Computed values

compound & system & functional & remark & result \\
\hline
α-cristobalite SiO2(101) with 4.9 single silanols per nm² & C atom (in C12H15HfO; bonded to H, 2 C and Hf; one of 8 alike) of the adsorbed product of the step O-Hf(MeCp)2(OMe)* + H2O + H2O → O-Hf(MeCp)2(OH)* + MeOH + H2O (earlier: Hf(MeCp)2Me(OMe) binds at O-H and loses Me as CH4), coverage 0.61 per nm² & r2SCAN on r2SCAN+rVV10 geometries & the product may have lower forms & atoms-in-molecules (AIM) charge on C in the ground state -0.21 e; Bader charge on core-ionised C, counting the hole's positive charge -1.29 e; Bader electrons gained by the adsorbate upon core-hole creation (overestimates the charge transfer) 0.10; initial-state C 1s CLS range over like atoms (max − min) 0.42 eV \\
bare, unpassivated (0001) surface of the α polymorph of Al2O3 & C atom (bonded to 2 H, N and C; one of 4 alike) of intact adsorbed Zr(NEtMe)4, surface coverage 0.73 nm⁻² & r2SCAN on r2SCAN+rVV10 geometries & - & atoms-in-molecules (AIM) charge on C in the ground state 0.37 e; Bader charge on core-ionised C, counting the hole's positive charge -0.75 e; Bader electrons gained by the adsorbate upon core-hole creation (overestimates the charge transfer) 0.12; initial-state C 1s CLS range over like atoms (max − min) 0.14 eV \\
amorphous HfO2 with 6.7 OH per nm² & C atom (bonded to 3 H and C) of intact adsorbed EtSH, coverage 0.84 per nm² & r2SCAN on r2SCAN+rVV10 geometries & one small patch, and a learned potential made the glass & atoms-in-molecules (AIM) charge on C in the ground state -0.09 e; Bader charge on core-ionised C, counting the hole's positive charge -1.12 e; Bader electrons gained by the adsorbate upon core-hole creation (overestimates the charge transfer) 0.10 \\
clean Ru(0001) & C atom (bonded to 3 H and Al, and to Ru of the surface; C-Al 2.01 Å, C-surface Ru 2.54 Å; one of 2 alike) of intact adsorbed AlMe3, surface coverage 0.99 nm⁻² & r2SCAN on r2SCAN+rVV10 geometries & at best metastable, as a reacted form is lower & atoms-in-molecules (AIM) charge on C in the ground state -0.70 e; Bader charge on core-ionised C, counting the hole's positive charge -1.36 e; Bader electrons gained by the adsorbate upon core-hole creation (overestimates the charge transfer) 0.52 \\